With TM, we obtain for Ru₄CoIr₇ in C2, No. 5 (remark: doubtful: it includes the strain energy of another functional's geometry) a formation energy of 0.00 eV/atom.
Calculations on TiHg in P4/mmm, No. 123 with HSE (remark: doubtful: it includes the strain energy of another functional's geometry) yield a formation energy of -0.16 eV/atom.
Calculations on TaMo₃Se₈ in P6̄m2, No. 187 with vdW-DF-C09 (remark: doubtful: it includes the strain energy of another functional's geometry) yield a formation energy of -0.69 eV/atom.
Calculations on KLaHfZrO6 in Cm with GGA-PBEsol yield a formation energy of -3.20 eV/atom.
With PET-OMat-S (machine-learned potential), we obtain for BaIrIn4 in Pmma a formation energy of -0.35 eV/atom.
With GAM, we obtain for Y₅Ir₄Ni in P4/mmm, No. 123 (remark: doubtful: it includes the strain energy of another functional's geometry) a formation energy of -0.48 eV/atom.
With r²SCAN, we obtain for EuS₂ in Immm, No. 71 (remark: doubtful: it includes the strain energy of another functional's geometry) a formation energy of -1.64 eV/atom.
With optB88-vdW, we obtain for NiSnSb in R3̄m, No. 166 (remark: doubtful: it includes the strain energy of another functional's geometry) a formation energy of -0.08 eV/atom.